| Crystal | Space group | Functional | Remark | Direct-transition absorption onset at α = 1 × 10⁴ cm⁻¹ [eV] | Computed blueshift of the absorption onset from the bandgap [eV] | Direct-transition absorption onset at α = 10 × 10⁴ cm⁻¹ [eV] | Linear absorption coefficient (direct transitions, 589 nm) [per μm] | Ideal solar cell efficiency η (thickness L = 0.5 μm, direct absorption) [%] |
|---|---|---|---|---|---|---|---|---|
| Tm2S2ICl | Pmm2 | r²SCAN+rVV10 shifted to the HSE06 gap | 4f levels left out | 3.70 | 0.21 | 4.13 | 0.00 | 0.7 |
| Lu2NiTiO6 | R-3 | r²SCAN+U shifted to the HSE06 gap | - | 4.57 | 0.11 | 4.75 | 0.00 | 0.0 |
| HgMoO4 | C2/c | r²SCAN shifted to the HSE06 gap | - | 3.91 | 0.34 | 4.47 | 0.00 | 0.1 |
| AgNiF3 | R-3 | r²SCAN+U shifted to the HSE06 gap | - | 4.41 | 0.90 | 5.80 | 0.00 | 0.0 |
| KYCl4 | P2/c | r²SCAN+rVV10 shifted to the HSE06 gap | - | 6.33 | 0.15 | 6.45 | 0.00 | 0.0 |
| SrMg2Sn2O7 | I4/mmm | r²SCAN shifted to the HSE06 gap | - | 4.30 | 0.91 | 5.12 | 0.00 | 0.0 |
| C24H22Cu2I2N4 | P-1 | r²SCAN+rVV10 shifted to the HSE06 gap | - | 3.81 | 0.50 | 5.06 | 0.00 | 0.5 |
| Rb3CeAc2Se6 | C2/m | r²SCAN+rVV10 shifted to the HSE06 gap | - | 4.99 | 1.82 | 5.27 | 0.00 | 0.5 |
| orthorhombic Al2Mo3O12 | - | r²SCAN shifted to the HSE06 gap | - | 5.39 | 0.10 | 5.49 | 0.00 | 0.0 |
| Sr3Sc2O5Cl2 | I4/mmm | r²SCAN shifted to the HSE06 gap | - | 6.07 | 0.29 | 6.42 | 0.00 | 0.0 |
| Li4OCl2 | I4/mmm | r²SCAN shifted to the HSE06 gap | - | 7.12 | 0.42 | 7.22 | 0.00 | 0.0 |
| Gd2NBr3 | P-1 | r²SCAN+rVV10 shifted to the HSE06 gap | - | 4.31 | 0.06 | 4.66 | 0.00 | 0.0 |